| Formula | Symmetry | Functional | Energy above hull [meV/atom] | Cohesive energy [eV/atom] | Density [g/cm³] | Formation energy with spin-orbit coupling [eV/atom] |
|---|---|---|---|---|---|---|
| Ca2HfO4 | Pbam | r²SCAN | 3 | 6.65 | 5.84 | -3.525 |